DFT results

Compound, Space group, Theory, Bulk modulus K [GPa]
WTiSi2, "P-6m2, #187", PET-OMAD-S (machine-learned potential), 175
Co2SbAsSe2, "P2_1, #4", PBEsol, 132
Pt2CoNi5, Immm, EAM (force field), 204
HfWTe8, "P422, #89", PBEsol, 39
Y2GeSiO7, Cm, MACE-MPA-0+D3(BJ) (machine-learned potential), 128
Al3AsPSb, C2221, PET-OMat-S (machine-learned potential), 64
Na3Ta2SbO9, "P-3m1, #164", SevenNet-l3i5 (machine-learned potential), 186
Ta2VC3, "P-3m1, #164", PBE, 310
Ge4S2SeTe, "Pm, #6", rev-vdW-DF2, 29
BaSrHf2Pt4Bi4, "R3m, #160", PET-MAD-S 1.6 (machine-learned potential), 66
Y2BiSb, "P4/mmm, #123", r2SCAN, 61
Sb2SSeTe, R3m, PET-MAD-S 1.6+D3(BJ) (machine-learned potential), 37
Ga3AlAs3Sb, Pmm2, GFN1-xTB (tight binding), 59
Y2Sc3InN6, "Cm, #8", PET-OMAD-S+D3(BJ) (machine-learned potential), 189
Al4As3P, "Cm, #8", GFN1-xTB (tight binding), 68
Ta3W2Cr3N4, "P4mm, #99", PET-OMat-S (machine-learned potential), 309